Simulation summary

crystal	space group	system	functional	remark	result	observed
rhombohedral HfZrMoSe₆	R3, no. 146	-	HSE06+D3(BJ)	-	density of electronic states g(E) within roughly 0.2 eV on either side of the Fermi level 0.179 states/eV per atom; DOS spin polarization near E_F 83.84 %; largest atomic spin magnetic moment 1.910 μ_B	-
trigonal Y₂Au₄In₃	P3̄m1, no. 164	-	vdW-DF3-opt1	-	density of electronic states g(E) within roughly 0.2 eV on either side of the Fermi level 0.374 states/eV per atom	-
tetragonal Hf₂MnRh	P4/mmm, no. 123	-	HSE06 hybrid DFT	-	density of electronic states g(E) within roughly 0.2 eV on either side of the Fermi level 0.194 states/eV per atom	-
hexagonal Sn	P6₃/mmc, no. 194	-	optB88-vdW	-	density of electronic states g(E) within roughly 0.2 eV on either side of the Fermi level 0.056 states/eV per atom; G_H 20.43 GPa; VRH-averaged elastic modulus E 50.74 GPa; single-crystal elastic constant C11 62.33 GPa; single-crystal elastic constant C12 20.85 GPa; single-crystal elastic constant C13 14.63 GPa	Sn (body-centred tetragonal, I41/amd): shear modulus 19 GPa, Young's modulus 55 GPa
tetragonal Co₅Al₄	I4/mmm, no. 139	-	GGA-PBEsol	-	density of electronic states g(E) within roughly 0.2 eV on either side of the Fermi level 1.088 states/eV per atom; DOS spin polarization near E_F -44.23 %; largest atomic spin magnetic moment 0.647 μ_B	-
tetragonal Pb₂HfNbO₆	I4mm, no. 107	-	DFT-LDA	-	density of electronic states g(E) within roughly 0.2 eV on either side of the Fermi level 0.434 states/eV per atom	-
orthorhombic AgTeS₂	Pmn2₁, no. 31	biaxial ε_∥ = -1%, (010) plane	SCAN+rVV10	doubtful: the average over energy may be far from the value at the Fermi level itself, and can even change the other way	density of electronic states g(E) within roughly 0.2 eV on either side of the Fermi level 0.186 states/eV per atom	-
rhombohedral W₂MoRh	R3̄m, no. 166	constrained to the W₂MoCo lattice	BEEF-vdW	-	density of electronic states g(E) within roughly 0.2 eV on either side of the Fermi level 1.095 states/eV per atom; average electron speed at the Fermi level 3.939 10⁵ m/s	-